Calculated properties

Sr<sub>3</sub>N<sub>2</sub> (C2/m) was studied in GGA-PBEsol, where its lowest optical phonon at the zone centre (negative if imaginary) equals 37.78 cm⁻¹.
Within r²SCAN, Cd3Sn2SeTe4 (I4mm) (on the lattice of Pb3Sn2SeTe4) (remark: doubtful: a control may not isolate what it is meant to, or may not be quite as described) is found to have a mean distance to the nearest neighbour of 2.850 Å and a mean distance from the Cd site to its 6 nearest neighbours of 3.107 Å.
Within v2-sregTM, AuCuSc<sub>2</sub>Te<sub>4</sub> (I-42m) (at the lattice parameters of AuCuIn<sub>2</sub>Te<sub>4</sub>) is found to have a theoretical band gap of 0.83 eV.
BaSr<sub>2</sub>CaSe<sub>2</sub>S<sub>2</sub> (P2/m) was studied in optB88-vdW, where its energy of formation equals -2.39 eV per atom.
Pt3Te2 (R32) was studied in PET-OMat-S (machine-learned potential), where its energy of formation equals -0.23 eV per atom.
Cs<sub>3</sub>LuBrCl<sub>5</sub> (P1) was studied in r2SCAN+D3(BJ)-ATM+SOC, where its energy of formation equals -2.47 eV per atom.
Within GGA-PBEsol, Cd<sub>2</sub>In<sub>3</sub>GaO<sub>8</sub> (R-3m) is found to have a shear modulus (Hill average) of 48.30 GPa, a Young's modulus (Hill average) of 130.5 GPa, an elastic constant C11 of 227.8 GPa, an elastic constant C12 of 120.5 GPa and an elastic constant C13 of 99.00 GPa.
Within HISS, AcLuTe3 (Cmcm) is found to have a lowest optical phonon at the zone centre (negative if imaginary) of 42.75 cm⁻¹.